Simulation summary

Compound & Space group & System & experiment & Theory & Computed band gap [eV] \\
\hline
monoclinic CdZn3Se2Te2 & Cm & - & - & HSE06 & 1.51 \\
zinc blende indium mononitride & - & under biaxial strain of -1.5% in the (110) plane & unstrained InN (zincblende, F-43m): band gap 0.61 eV (direct) & HSE12s & 0.72 \\
cubic Sr2Ge (distrontium germanide) & Fm-3m & - & - & r²SCAN & 0.55 \\
rhombohedral MgZnO2 & R-3m & - & Mg0.5Zn0.5O (alloy): band gap 4.5 eV (film) & HSE06 & 4.40 \\